At the r2SCAN molecular dynamics level, one impact of a neutral 8 eV He atom on bare (100) face of W (incident along the normal, on a line that passes 0.77 Å from W at the top and 1.23 Å from W 1.5 Å below the top, slab at 0 K) (remark: not checked against measurements; one trajectory, not a mean) shows an outgoing kinetic energy of the scattered helium projectile of 7.64 eV, an E$_f$/E$_i$ of the scattered He of 95.5 %, a polar emission angle of reflected helium, measured from the target normal of 59 ° and a scattering angle of reflected He relative to the incident direction of 121 °.